## distorted form of the adsorbate-free c-TaN(100) surface, surface Ta atom (bonded to 5 N, and to C of the adsorbate; 0.5 Å below the adsorbate-free surface's top heavy atom) beside reacted CF4 (split into CF2 (on Ta) and 2 × F (on Ta)), coverage 0.65 per nm²
r2SCAN+rVV10 results
remark: the thin slab distorts; the surface is metastable, as it has a lower form; other products may be lower
minimum bond distance r_min(Ta–N): 2.20 Å
largest bond length d(Ta–N): 2.37 Å
tantalum–carbon bond distance to the adsorbate: 2.09 Å